Computed values

Within PBEsol, Nb₄Co₄SiGe₃ (P4̄3m, cubic) is found to have a mean electron effective mass of 0.23 electron masses.
Pb2Sn2S3Te (Amm2) was studied in TASK, where its mean electron effective mass equals 0.28 electron masses.
Zn₄Hg₄TeSSe₆ (Pm, monoclinic) was studied in HISS, where its mean electron effective mass equals 0.09 electron masses.
Within AM05, Zn₈Se₄TeS₃ (R3m, rhombohedral) is found to have a mean electron effective mass of 0.12 electron masses.
Within PBEsol, InGa₂Al₃Sb₂P₄ (P1, triclinic) (remark: doubtful) is found to have a mean electron effective mass of 0.27 electron masses.
Within r2SCAN, CsLiSeO₄ (F4̄3m, cubic) is found to have a mean electron effective mass of 0.63 electron masses.
Within PBEsol, Pb₄Sn₂S₂Te₃Se (Amm2, orthorhombic) (remark: doubtful: the gap is so narrow that the bands may be inverted) is found to have a mean electron effective mass of 0.28 electron masses.
AgAu₃Hg₄SeS₃ (P1, triclinic) was studied in SOGGA, where its mean electron effective mass equals 0.20 electron masses.